Calculated properties

optB88-vdW run on Ta2RuAl3 [P63/mmc], (10-10) surface, 4.4 Å film finished: density of states N(E) averaged over approximately EF ± 0.2 eV = 0.570 states/eV per atom
r2SCAN meta-GGA run on BaSrZn2O4 [Amm2] finished: average electron effective mass = 0.34 m_0
r2SCAN meta-GGA run on Mg2La [P63/mmc], neutral vacant Mg site (Va_Mg) (site 1 of 2), supercell size: 36 atoms finished: average outward displacement of the defect's nearest neighbors = -0.020 Å, max. displacement of host atoms = 0.082 Å
BLYP run on Nb5S2 [I4/mmm], (110) surface, 9.5 Å film finished: vacuum work function = 3.5 eV
HSE12 run on Ta3Al, slab model of the (010) surface, film thickness ~10 Å, plane indexed on the ordered lattice finished: vacuum work function = 4.5 eV
DFT (PBEsol) run on In4Ga2SbP5 [C2] finished: ΔHf = -0.2 eV/atom
MACE-MPA-0 (machine-learned potential) run on Co2In3AgCu4 [Amm2] finished: average volume per atom = 16 Å3/atom
r2SCAN meta-GGA run on LaTiAlGe2 [I-4m2], neutral vacant Ti site (Va_Ti), 25 atoms per supercell, pure elements as reference finished: ΔEf = 1.2 eV
AM05 run on Ca2Pt3PdAl4 [P-4m2], neutral Al on the Pd site (Al_Pd), supercell size: 40 atoms finished: density of states N(E) averaged over approximately EF ± 0.4 eV = 0.480 states/eV per atom
HSE06 hybrid DFT run on Ti3Ta3Ge4 [C2] finished: density of states N(E) averaged over approximately EF ± 0.4 eV = 0.274 states/eV per atom
DFT (PBEsol) run on HfFe2Al [P4/mmm], neutral Fe on the Hf site (Fe_Hf), supercell size: 32 atoms (remark: doubtful: two programs disagree under PBEsol) finished: total spin magnetic moment of the cell = 7.066 μB
DFT (PBEsol) run on CoPd [P3m1] (remark: doubtful) finished: total spin magnetic moment of the cell = 26.11 μB
N12 run on YRhPdIn [F-43m], Au-on-Rh substitution (Au_Rh), substitution level 1/8 finished: substitution energy = 0.2 eV
HSE06+D3(BJ) run on Sc2Sb2Se3Te3 [Cm] finished: calculated lowest direct bandgap = 1.115 eV
MACE-MPA-0+D3(BJ) (machine-learned potential) run on Mo2S3Te [P-3m1], neutral vacant Te site (Va_Te), 36 atoms per supercell, pure elements as reference finished: ΔEf = 1.3 eV
DFT-LDA run on ZrTi4Se10 [P-3m1], neutral vacant Ti site (Va_Ti) (site 1 of 2), supercell size: 45 atoms finished: density of states N(E) averaged over approximately EF ± 0.4 eV = 0.447 states/eV per atom
TM run on Ba2HfOS3 [Immm] finished: orientationally averaged effective hole mass (harmonic average) = 0.659 m_0
LDA (VWN) run on MgBrAt [C2/m] (remark: doubtful) finished: orientationally averaged effective hole mass (harmonic average) = 0.628 m_0
HSE06 hybrid DFT run on (0 1 0) Sr2SnO2S2 surface [C2/m], t_film = 9.5 Å finished: surface energy σ = 0.7 J/m²
HSE06 hybrid DFT run on (1 0 0) Co4Ni5 surface [I4/mmm], t_film = 7.4 Å (remark: doubtful: it includes the strain energy of another functional's geometry) finished: surface energy σ = 1.9 J/m²
SCAN+rVV10 run on Sc6S5 [C2/m] finished: density of states N(E) averaged over approximately EF ± 0.4 eV = 0.493 states/eV per atom
DFT-LDA run on (11-20) In2Al2AsSb3 surface [P3m1], t_film = 11.0 Å finished: IP = 4.9 eV
HISS run on (0 1 0) PtNi5Al6 surface [Cmmm], t_film = 12.3 Å finished: density of states N(E) averaged over approximately EF ± 0.2 eV = 0.299 states/eV per atom
r2SCAN meta-GGA run on (1 1 0) Y2NiZn surface [Fm-3m], t_film = 12.1 Å finished: density of states N(E) averaged over approximately EF ± 0.2 eV = 0.634 states/eV per atom